First-principles data

Q: What does SCAN give for LuTiB2O6 (R-3) (remark: doubtful: it includes the strain energy of another functional's geometry)?
A: The alloy formation enthalpy from the R-3c parent compounds LuBO3 and TiBO3 is 12.69 meV per atom.

Q: What does GGA-PBE give for the (0001) surface of HgSn3 (P63/mmc) (5.5 Å film)?
A: The vacuum work function is 4.27 eV.